Compound & Symmetry & System & Method & Conduction-band conductivity mass m*_σ based on HSE06 band energies [m₀] \\
\hline
MoSe2 (molybdenum diselenide) & R3m & carriers: electrons & a thermal average over PBEsol's bands (fitted to HSE06's, with spin-orbit coupling) & 0.508 \\